Calculated properties

(110)-oriented ZnPdZr2 surface (space group P4/mmm, no. 123), 4.8 Å slab by DFT-PBEsol → γ_surf 1.80 J/m^2